Task: estimate the r²SCAN result for FeTi4S8 in C2/m (at a pressure of 5 GPa).
Answer: longest Ti bond length in the first coordination shell 2.431 Å and volumetric strain -5.320 %